Simulation summary

MS2 predicts that ThPd2H2 (P6/mmm) has a density of states within about 0.2 eV of the Fermi level of 0.429 states/eV per atom.
revTPSS predicts that LuCoC2 (Amm2) has a density of states within about 0.2 eV of the Fermi level of 0.396 states/eV per atom and a mean Fermi velocity of 2.544 10⁵ m/s.